Simulation summary

Pt1 S1 Sn1 Te3 in P3m1, -0.5% uniaxial strain along [11-20] by rVV10 → wavenumber of the lowest-lying optical phonon at the Brillouin zone centre (negative if imaginary) 31.94 cm^-1
BaSrCrTaO6 in F-43m, at 8 GPa by HSE12 (remark: not the ground state) → wavenumber of the lowest-lying optical phonon at the Brillouin zone centre (negative if imaginary) 82.38 cm^-1
Mg3 S3 Se1 Zn1 in P3m1 by MACE-MPA-0 (machine-learned potential) → wavenumber of the lowest-lying optical phonon at the Brillouin zone centre (negative if imaginary) 49.94 cm^-1
geikielite (MgTiO3) in R-3 by r2SCAN → wavenumber of the lowest-lying optical phonon at the Brillouin zone centre (negative if imaginary) 226.7 cm^-1, direction-averaged lattice contribution to the thermal conductivity at 300 K 11.92 W m⁻¹ K⁻¹, κ<sub>L</sub> (⊥ c, 300 K) 12.28 W m⁻¹ K⁻¹, lattice thermal conductivity in the c direction at 300 K 11.20 W m⁻¹ K⁻¹, lattice thermal conductivity (κ<sub>xx</sub> + κ<sub>yy</sub> + κ<sub>zz</sub>)/3 at 300 K with one isotope per element 12.05 W m⁻¹ K⁻¹ [observed: thermal conductivity 6.7 W/(m K) (ceramic, 298 K, 1.7% porosity), thermal conductivity 7.53 W/(m K) (commercial dielectric ceramic grade)]
Pt2 Se4 Te2 Ti1 in P-3m1, -1% uniaxial strain along [11-20] by rVV10 → wavenumber of the lowest-lying optical phonon at the Brillouin zone centre (negative if imaginary) 25.22 cm^-1
As1 In3 P1 Sb1 in Cm by SevenNet-0 (machine-learned potential) → wavenumber of the lowest-lying optical phonon at the Brillouin zone centre (negative if imaginary) 33.47 cm^-1
K2PI5 in I4mm by SevenNet-l3i5 (machine-learned potential) → wavenumber of the lowest-lying optical phonon at the Brillouin zone centre (negative if imaginary) 14.44 cm^-1
Cr1 Ni1 in P4/mmm by LDA → wavenumber of the lowest-lying optical phonon at the Brillouin zone centre (negative if imaginary) 210.3 cm^-1
Hf1 S2 in R-3m by r2SCAN+D3(BJ) → wavenumber of the lowest-lying optical phonon at the Brillouin zone centre (negative if imaginary) 155.6 cm^-1, direction-averaged lattice contribution to the thermal conductivity at 300 K 13.11 W m⁻¹ K⁻¹, κ<sub>L</sub> (⊥ c, 300 K) 18.34 W m⁻¹ K⁻¹, lattice thermal conductivity (κ<sub>xx</sub> + κ<sub>yy</sub> + κ<sub>zz</sub>)/3 at 300 K with one isotope per element 13.19 W m⁻¹ K⁻¹
O1 Sn2 in P-3m1 by PET-MAD-S 1.6 (machine-learned potential) → wavenumber of the lowest-lying optical phonon at the Brillouin zone centre (negative if imaginary) -215.3 cm^-1
Cd1 O4 Rb2 Zr1 in I-4, on the lattice of K2CdZrO4 by MACE-MPA-0 (machine-learned potential) (remark: doubtful: it relaxed to a cell whose proportions differ from the given one's by over 8%) → wavenumber of the lowest-lying optical phonon at the Brillouin zone centre (negative if imaginary) 65.35 cm^-1
As3 B5 N2 in R3m by SevenNet-0 (machine-learned potential) (remark: doubtful: it relaxed to a cell whose proportions differ from the given one's by over 8%) → wavenumber of the lowest-lying optical phonon at the Brillouin zone centre (negative if imaginary) 86.19 cm^-1